InGaZnO4 in the amorphous state, Zn atom (bonded to 4 O; 3.95 Å from the defect) at an O vacancy (charge +2; the missing O was bonded to 2 In, 1 Ga and 1 Zn; nearest metals In at 2.3 Å, Zn at 2.4 Å, In at 2.5 Å, Ga at 2.8 Å and Zn at 3.3 Å) | LAK on r²SCAN geometries (remark: such values missed their lab check; a learned potential made the glass) | electric quadrupole interaction constant C_Q(⁶⁷Zn): 29.8 MHz
amorphous indium gallium zinc oxide with an atomic ratio of In:Ga:Zn = 1:1:4, Zn atom (bonded to 4 O; 2.97 Å from the defect) at interstitial H (charge -1; as H on metal; nearest metals Zn at 1.6 Å, Zn at 1.8 Å, In at 2.9 Å, Zn at 3.0 Å and In at 3.3 Å) | LAK on r²SCAN geometries (remark: such values missed their lab check; a learned potential made the glass; usually not the lowest form at this charge) | electric quadrupole interaction constant C_Q(⁶⁷Zn): 24.3 MHz
amorphous In-Zn oxide (In:Zn = 1:3), Zn atom (bonded to 4 O; 3.08 Å from the defect) at an O vacancy holding two H (charge 0; as two H on metals; the missing O was bonded to 2 In and 2 Zn; nearest metals Zn at 1.9 Å, Zn at 2.3 Å, In at 2.4 Å, In at 2.6 Å and Zn at 2.7 Å) | LAK on r²SCAN geometries (remark: such values missed their lab check; a learned potential made the glass; includes a lasting rearrangement of the glass) | electric quadrupole interaction constant C_Q(⁶⁷Zn): -26.4 MHz